Simulation summary

r2SCANh run on LiCaFeAs₂ (space group Cmc2₁, orthorhombic) finished: band gap by r2SCANh = 0.96 eV, excess of the least direct gap over the band gap by r2SCANh = 0.02 eV
r2SCANh run on InCrS₃ (space group R3c, rhombohedral) finished: band gap by r2SCANh = 1.87 eV, excess of the least direct gap over the band gap by r2SCANh = 0.02 eV